Calculated properties

Q: What does r2SCAN with a full core hole give for an O atom (neighbours In at 2.02 Å (which has 5 O), In at 2.05 Å (5 O), In at 2.17 Å (5 O); 2.24 Å from the defect) at an O vacancy (charge +2; the missing O was bonded to 3 In; nearest metals In at 2.3 Å, In at 2.6 Å, In at 2.7 Å, Ga at 2.8 Å and Ga at 3.1 Å) in amorphous InGaZnO4 generated with a cooling rate of 3 K/ps (1 eV broadening, energies calibrated against the measured ZnO peak) (remark: such values missed their lab check; a learned potential made the glass)?
A: The onset of the O K-edge absorption (where the cross-section reaches 0.25 Mb) is 531.17 eV, the centroid of the O K-edge absorption (over 528 to 548 eV) is 538.27 eV, the peak energy of the O K-edge absorption (1st of 3 peaks) is 532.8 eV, the peak energy of the O K-edge absorption (2nd of 3 peaks) is 536.6 eV and the peak energy of the O K-edge absorption (3rd of 3 peaks) is 538.2 eV.